A surface Al atom (bonded to 4 O, and to Cl of the adsorbate; 1.0 Å below the adsorbate-free surface's top heavy atom) beside intact adsorbed HfCl4 on bare amorphous Al2O3 (coverage 0.90 per nm²) was studied in r2SCAN ΔSCF on r2SCAN+rVV10 geometries (remark: its lab check passed, but had no case like this; one small patch, and a learned potential made the glass; its calibration, in a metal, may not carry over; at best metastable, as a reacted form is lower), where its BE(Al 2p3/2) relative to E$_{vac}$ of the surface prior to adsorption (single-line experimental calibration) equals 80.57 eV.